| formula | symmetry | system | theory | remark | result |
|---|---|---|---|---|---|
| CdPbSSe | R3m | +2% (10-10) biaxial strain | HSE06@PBE | - | calculated smallest valence-to-conduction band gap at the same k-point 1.470 eV |
| Sc5Al2N7 | C2/m | - | PBEsol | - | mean atomic volume 10.4 Å³ per atom |
| ordered ZrS1.5Se0.5 | - | two-dimensional crystal | r²SCAN | doubtful | E_vac − E_CBM 5.24 eV |
| NiAs2O6 | P-31m | - | r2SCAN+rVV10 | - | mean atomic volume 9.6 Å³ per atom |